First-principles data

compound & space group & method & mean density of states in a window of roughly ±0.4 eV centred on E_F [states/eV per atom] \\
\hline
hexagonal tungsten carbide & No. 187 & r2SCAN+SOC & 0.142 \\